Calculated properties

Mg₂SeS (P4/nmm, tetragonal), 2 + 2 superlattice | r²SCAN | lattice thermal conductivity at 300 K, averaged over x, y and z: 7.151 W/m-K | lattice contribution to the thermal conductivity normal to the c axis at 300 K: 7.814 W/m-K | κ_L along the c axis at 300 K: 5.824 W/m-K | isotropic average of the lattice thermal conductivity tensor at 300 K in the absence of isotopic disorder: 7.315 W/m-K
ScGaN₂ (R3̄m, rhombohedral), +2% uniaxial strain along [0001], other dimensions held | DD-RSH-CAM | calculated energy band gap: 2.79 eV